Simulation summary

thulium gallium garnet (Tm3Ga5O12) by derived from HSE06+D3, and from the study of self-trapping (r²SCAN, with the carrier's self-interaction removed), with any spin-orbit correction (remark: 4f levels left out) -> computed conduction band minimum relative to the small hole polaron level, with any spin-orbit correction to E_g 3.35 eV
Be2PN3 [Cmc21] by derived from HSE06, and from the study of self-trapping (r²SCAN, with the carrier's self-interaction removed), with any spin-orbit correction -> computed conduction band minimum relative to the small hole polaron level, with any spin-orbit correction to E_g 4.97 eV
double perovskite Ca3WO6 by derived from HSE06, and from the study of self-trapping (r²SCAN, with the carrier's self-interaction removed), with any spin-orbit correction -> computed conduction band minimum relative to the small hole polaron level, with any spin-orbit correction to E_g 2.46 eV
Li2CdGeO4 [Pmn21] by derived from HSE06, and from the study of self-trapping (r²SCAN, with the carrier's self-interaction removed), with any spin-orbit correction -> computed conduction band minimum relative to the small hole polaron level, with any spin-orbit correction to E_g 2.03 eV
barium copper scandium oxide Ba2CuScO4 [P4/mmm] by derived from HSE06, and from the study of self-trapping (r²SCAN+rVV10, with the carrier's self-interaction removed), with any spin-orbit correction -> computed conduction band minimum relative to the small hole polaron level, with any spin-orbit correction to E_g 2.23 eV
BaGe2O5 [Cmce] by derived from HSE06, and from the study of self-trapping (r²SCAN, with the carrier's self-interaction removed), with any spin-orbit correction -> computed conduction band minimum relative to the small hole polaron level, with any spin-orbit correction to E_g 1.88 eV
lanthanum indium oxide La3In5O12 [Ia-3d] by derived from HSE06+D3, and from the study of self-trapping (r²SCAN, with the carrier's self-interaction removed), with any spin-orbit correction -> computed conduction band minimum relative to the small hole polaron level, with any spin-orbit correction to E_g 2.11 eV
RbHoP2O7 [P21/c] by derived from HSE06, and from the study of self-trapping (r²SCAN+rVV10, with the carrier's self-interaction removed), with any spin-orbit correction (remark: without the coupling; 4f levels left out) -> computed conduction band minimum relative to the small hole polaron level, with any spin-orbit correction to E_g 4.50 eV
lead zirconium oxide PbZrO4 [I41/a] by derived from HSE06, and from the study of self-trapping (r²SCAN, with the carrier's self-interaction removed), with any spin-orbit correction -> computed conduction band minimum relative to the small hole polaron level, with any spin-orbit correction to E_g 1.92 eV
ordered Ge0.5Si0.5O2 [Cmmm] by derived from HSE06, and from the study of self-trapping (r²SCAN, with the carrier's self-interaction removed), with any spin-orbit correction -> computed conduction band minimum relative to the small hole polaron level, with any spin-orbit correction to E_g 4.31 eV
strontium tin oxide SrSnO2 [Pmmn] by derived from HSE06, and from the study of self-trapping (r²SCAN+rVV10, with the carrier's self-interaction removed), with any spin-orbit correction -> computed conduction band minimum relative to the small hole polaron level, with any spin-orbit correction to E_g 1.34 eV
grossular garnet Ca3Al2Si3O12 by derived from HSE06, and from the study of self-trapping (r²SCAN, with the carrier's self-interaction removed), with any spin-orbit correction -> computed conduction band minimum relative to the small hole polaron level, with any spin-orbit correction to E_g 5.03 eV
CdSeO3 [Pnma] by derived from HSE06, and from the study of self-trapping (r²SCAN+rVV10, with the carrier's self-interaction removed), with any spin-orbit correction -> computed conduction band minimum relative to the small hole polaron level, with any spin-orbit correction to E_g 3.41 eV
ferroelectric LiNbO3 [R3c] by derived from HSE06, and from the study of self-trapping (r²SCAN, with the carrier's self-interaction removed), with any spin-orbit correction -> computed conduction band minimum relative to the small hole polaron level, with any spin-orbit correction to E_g 2.99 eV
SrV2O6 [Pnma] by derived from HSE06, and from the study of self-trapping (r²SCAN, with the carrier's self-interaction removed), with any spin-orbit correction -> computed conduction band minimum relative to the small hole polaron level, with any spin-orbit correction to E_g 2.81 eV
ordered Hf0.875Zr0.125O2 [P-1] by derived from HSE06, and from the study of self-trapping (r²SCAN, with the carrier's self-interaction removed), with any spin-orbit correction -> computed conduction band minimum relative to the small hole polaron level, with any spin-orbit correction to E_g 4.23 eV